vacancy-ordered double perovskite potassium chlorostannate [Fm-3m], uniaxially strained by +1% along [111] / PBE0@PBE / calculated energy band gap: 4.5 eV
TaNb2VO10 [Pm], uniaxially strained by -1% along [100] / DFT (PBEsol) / calculated energy band gap: 1.6 eV
K4PbI6 [Pbam], +1% uniaxial strain along [001] / HSE06@PBE / calculated energy band gap: 3.8 eV
CoIr3Ni2Si3 [P3m1] / rSCAN / calculated energy band gap: 0.0 eV